First-principles data

Cu2CrS4 (I-42m), holes by HSE06 with spin–orbit coupling → Seebeck coefficient at 900 K and a carrier concentration of 1e+18 cm⁻³ 657 μV/K, Seebeck coefficient at 900 K and a carrier concentration of 1e+19 cm⁻³ 519 μV/K, Seebeck coefficient at 900 K and a carrier concentration of 1e+20 cm⁻³ 323 μV/K, Seebeck coefficient at 900 K and a carrier concentration of 1e+21 cm⁻³ 144 μV/K
Hf$_2$Y$_2$O$_5$Se$_2$ (No. 139), holes by r2SCAN with spin–orbit coupling → Seebeck coefficient at 900 K and a carrier concentration of 1e+18 cm⁻³ 589 μV/K, Seebeck coefficient at 900 K and a carrier concentration of 1e+19 cm⁻³ 392 μV/K, Seebeck coefficient at 900 K and a carrier concentration of 1e+20 cm⁻³ 202 μV/K, Seebeck coefficient at 900 K and a carrier concentration of 1e+21 cm⁻³ 91 μV/K